Calculated properties

| formula | space group | case | theory | remark | result |
|---|---|---|---|---|---|
| Hf2InO | R3m | - | DFT (r2SCAN) | - | E_form -1.3 eV/atom |
| ordered Sc0.5Al0.5N | P4mm, No. 99 | - | DFT (r2SCAN) | - | lowest q = 0 optical phonon frequency ν_opt (minus sign if imaginary) 126.3 cm^-1 |
| HfTi5C3N3 | P4mm | - | DFT-PBEsol | without LO-TO splitting | highest phonon wavenumber at q = 0 (without LO–TO splitting) 678 cm^-1 |
| NbNi4Ga | C2/m, No. 12 | ε_biax = -2% in the (010) plane | DFT (r2SCAN) | - | longest Ni bond length in the first coordination shell 2.669 Å; out-of-plane strain normal to (010) 2.897 % |
| YNiSi | P4/nmm, No. 129 | - | DFT (r2SCAN) | - | density of states within about 0.2 eV of the Fermi energy 0.811 states/eV per atom |
| NbPd2 | Fmmm, No. 69 | - | DFT-PBEsol | - | density of states within about 0.4 eV of the Fermi energy 0.669 states/eV per atom |
| Hf2NiSn3 | R-3m, No. 166 | - | hybrid DFT (HSE06) | - | lowest q = 0 optical phonon frequency ν_opt (minus sign if imaginary) -52.50 cm^-1 |
| Li2CaSi | F-43m | - | DFT-PBEsol | - | Voigt-Reuss-Hill Poisson ratio ν_VRH 0.297; speed of sound (longitudinal, polycrystalline) 5.826 km s⁻¹; transverse elastic wave velocity in the polycrystal 3.128 km s⁻¹; Debye temperature from elastic wave velocities 387.9 K |
| PtAg3 | Pm-3m, No. 221 | uniaxial strain ε = +2% along [111] | r2SCAN+SOC | - | density of states within about 0.2 eV of the Fermi energy 0.297 states/eV per atom; ⟨vF⟩ 9.035 10⁵ m/s; strain energy 3.009 meV/atom; σ_uniaxial (tensile > 0) 2.917 GPa |
| ordered Mg0.5Zn0.25Cd0.25Te | Pm, No. 6 | ε_biax = +1.2% in the (001) plane | DFT-PBEsol | - | static dielectric constant κ 10 |
| ordered In0.5Al1.5NAs | Cm, No. 8 | - | hybrid DFT (HSE06) | doubtful: it includes the strain energy of another functional's geometry | E_form -0.5 eV/atom |
| Ti4GaSn | P-6m2, No. 187 | ε_biax = -1.5% in the (11-20) plane | PET-OMAD-S (machine-learned potential) | - | V/N 16 Å^3/atom |
| SrMgIrGa | R3m, No. 160 | lattice parameters set to SrMgNiGa values | DFT (r2SCAN) | - | phonon-limited basal-plane resistivity at 300 K 23.59 μΩ cm; c-axis resistivity due to electron-phonon scattering at 300 K 227.0 μΩ cm; EPC constant λ 0.625; electronic mean free path at T = 300 K 5.120 nm |
| Li5Pt | P-62m, No. 189 | - | MACE-MPA-0 (machine-learned potential) | - | elastic tensor component C44 11.53 GPa; Voigt-Reuss-Hill Poisson ratio ν_VRH 0.328; speed of sound (longitudinal, polycrystalline) 3.210 km s⁻¹; transverse elastic wave velocity in the polycrystal 1.623 km s⁻¹; Debye temperature from elastic wave velocities 216.8 K |
| RbNa2TeH | P4/mmm, No. 123 | - | MACE-MPA-0 (machine-learned potential) | - | elastic tensor component C44 7.21 GPa; Voigt-Reuss-Hill Poisson ratio ν_VRH 0.288; speed of sound (longitudinal, polycrystalline) 3.479 km s⁻¹; transverse elastic wave velocity in the polycrystal 1.898 km s⁻¹; Debye temperature from elastic wave velocities 212.0 K |
| ordered Ga0.6Al0.4Sb | Imm2, No. 44 | - | DFT (r2SCAN) | - | V/N 29 Å^3/atom |